Calculated properties

compound, symmetry, method, result
EuGdSe2, R-3m, r2SCAN+rVV10, principal EFG component V_zz at the Eu site -1.17 ×10²¹ V/m²; EFG asymmetry (Eu) 0.00; magnitude of C_Q(Eu) 25.5 MHz; highest nuclear quadrupole resonance frequency of europium 7.65 MHz; principal EFG component V_zz at the Gd site -0.31 ×10²¹ V/m²; EFG asymmetry (Gd) 0.00
ZnFeO3, P-1, r2SCAN+U, principal EFG component V_zz at the Zn site -2.83 ×10²¹ V/m²; EFG asymmetry (Zn) 0.82; magnitude of C_Q(Zn) 8.36 MHz; highest nuclear quadrupole resonance frequency of zinc 2.28 MHz; principal EFG component V_zz at the Fe site 2.56 ×10²¹ V/m²; EFG asymmetry (Fe) 0.65
orthorhombic intermetallic La4TiSn8, Pmm2, r2SCAN, principal EFG component V_zz at the Ti site 0.62 ×10²¹ V/m²; EFG asymmetry (Ti) 0.97; magnitude of C_Q(Ti) 3.73 MHz; highest nuclear quadrupole resonance frequency of titanium 0.719 MHz
monoclinic sodium plutonium bromide (NaPuBr4), C2/m, r2SCAN+rVV10, principal EFG component V_zz at the Na site 0.43 ×10²¹ V/m²; EFG asymmetry (Na) 0.44; magnitude of C_Q(Na) 1.09 MHz; highest nuclear quadrupole resonance frequency of sodium 0.562 MHz
tetragonal intermetallic Ti4Ni5Cu, P4/mmm, r2SCAN, principal EFG component V_zz at the Cu site 4.88 ×10²¹ V/m²; EFG asymmetry (Cu) 0.00; magnitude of C_Q(Cu) 26.0 MHz; highest nuclear quadrupole resonance frequency of copper 13.0 MHz
monoclinic Nd2V2O4(SeO3)4·H2O, C2/c, r2SCAN, principal EFG component V_zz at the V site 2.57 ×10²¹ V/m²; EFG asymmetry (V) 0.94; magnitude of C_Q(V) 3.23 MHz; highest nuclear quadrupole resonance frequency of vanadium 0.627 MHz; principal EFG component V_zz at the H site 4.08 ×10²¹ V/m²; EFG asymmetry (H) 0.11
tetragonal YMo2Si2C, P4/mmm, r2SCAN, principal EFG component V_zz at the Si site 0.35 ×10²¹ V/m²; EFG asymmetry (Si) 0.00; principal EFG component V_zz at the C site 2.77 ×10²¹ V/m²; EFG asymmetry (C) 0.00
Ga3SiCN3, Pm, r2SCAN, principal EFG component V_zz at the Si site -2.82 ×10²¹ V/m²; EFG asymmetry (Si) 0.46; principal EFG component V_zz at the C site 0.40 ×10²¹ V/m²; EFG asymmetry (C) 0.74
trigonal CrTeSe, P3m1, r2SCAN+rVV10, principal EFG component V_zz at the Se site -1.73 ×10²¹ V/m²; EFG asymmetry (Se) 0.00
rhombohedral intermetallic Sc4Ru2CuAl, R-3m, r2SCAN, principal EFG component V_zz at the Cu site 0.50 ×10²¹ V/m²; EFG asymmetry (Cu) 0.00; magnitude of C_Q(Cu) 2.64 MHz; highest nuclear quadrupole resonance frequency of copper 1.32 MHz; principal EFG component V_zz at the Al site -0.21 ×10²¹ V/m²; EFG asymmetry (Al) 0.00
monoclinic calcium yttrium magnesium telluride (Ca2YMgTe4), P2/m, r2SCAN+rVV10, principal EFG component V_zz at the Y site 0.77 ×10²¹ V/m²; EFG asymmetry (Y) 0.86; principal EFG component V_zz at the Mg site 0.24 ×10²¹ V/m²; EFG asymmetry (Mg) 0.45; magnitude of C_Q(Mg) 1.17 MHz; highest nuclear quadrupole resonance frequency of magnesium 0.339 MHz
CoPdTeO6, P-31c, r2SCAN+U, principal EFG component V_zz at the O site -15.0 ×10²¹ V/m²; EFG asymmetry (O) 0.27; magnitude of C_Q(O) 9.30 MHz; highest nuclear quadrupole resonance frequency of oxygen 2.75 MHz